Computed values

gaseous HNSi, name: iminosilylene by G0W0@ωB97X-D3(BJ)//ωB97X-D3(BJ) (remark: not checked against measurements) => BE of occupied level 4 (levels counted from the highest, degeneracies grouped) 25.4 eV